First-principles data

Ru2Al3 (I4/mmm), Ar trapped at a vacancy of Ru, Ar next to 9 Al and 5 Ru / r²SCAN / closest Ar-Al contact 2.61 Å / closest Ar-Ru contact 3.12 Å / distance from Ar to the nearest ideal Ru lattice site (vacant) 0.44 Å